beta-silicon nitride, Pb_Si center by HSE06 (remark: spin-orbit coupling matters here, and is left out; the host's gap may be too narrow) => (0/2-) thermodynamic transition level above the valence band edge 3.23 eV, (0/2-) thermodynamic transition level below the conduction band edge 2.54 eV